First-principles data

When Cd5Zn2S7 (P1) is calculated with HISS, the calculated largest eigenvalue gap in the neighborhood of the Fermi level is 2.799 eV and the calculated E_LUMO − E_HOMO is 2.799 eV.